Simulation summary

Si dangling bond (backed by two Si and one O) near the interface of SiO2 on Si(001) (model 3), 0.7 Å into the Si from interface 2, total charge 0, reaction: Si• + H2O → Si-OH + H by HSE06 hybrid DFT (remark: one path at one site in one model; the released atom ends up bonded, not free; an end point may not be fully relaxed; not checked against measurements) → energy of the initial state relative to the neutral dangling bond alone and H2O in the gas 1.10 eV
Si dangling bond bonded to two Si atoms and one O atom near the SiO<sub>2</sub>/strained Si<sub>0.75</sub>Ge<sub>0.25</sub>(001) interface, Si<sub>0.75</sub>Ge<sub>0.25</sub> at the in-plane lattice constant of Si, 0.7 Å into the Si0.75Ge0.25 from interface 2, total charge 0, reaction: Si• + H2O → Si-OH + H by LC-ωPBE (remark: one path at one site in one model; the released atom ends up bonded, not free; an end point may not be fully relaxed; the path dips below its start; not checked against measurements) → energy of the initial state relative to the neutral dangling bond alone and H2O in the gas 1.03 eV